compound; case; functional; remark; segregation energy from an interstitial site in bulk WSi2 (negative if bound) (most stable site) [eV]
interstitial F segregated to the (103)[010] STGB of C11b-structured WSi2; one impurity atom per 1.00 nm²; RPBE; not checked against measurements; -1.74
tetragonal-phase WSi2(110) / TiN(111) (N-terminated) coincidence interface containing interstitial F; one solute atom per 0.71 nm², with TiN strained 1.2% and 0.4% to fit a 4:9 surface-cell match at 0.2° rotation; RPBE; "not checked against measurements; an idealized interface, with no sites tried inside the TiN"; -5.55